Calculated properties

formula  space group  method  result
BiMnGaO<sub>5</sub>  Pbam, no. 55  r²SCAN+U  shear modulus 81 GPa; Young's modulus 210 GPa
Al2SnTe  I-42d  phonons at Γ and the response to a field (r²SCAN+rVV10)  static permittivity, as AMSET was given it 13.4; polar phonon's effective energy 31 meV
Ba<sub>2</sub>Cd<sub>2</sub>As<sub>3</sub>  C2/m, no. 12  r²SCAN+rVV10  bulk modulus 48 GPa
SrZnBr4  I41/a  DFT-HSE06  calculated least direct gap 4.63 eV
TiNbRe<sub>2</sub>  Fm-3m, no. 225  Ziman's formula (on r²SCAN's electron-phonon coupling, with PBEsol's spin-orbit correction)  rise of the phonon-limited resistivity with temperature at 300 K 0.380 % per K
ScFeAl  Amm2  DFT-r2SCAN  volume 16 Å³ per atom
W4MoO12  P1  r²SCAN+U  bulk modulus 170 GPa
Y3Au7Si4  C2/m  DFT-r2SCAN  bulk modulus 125 GPa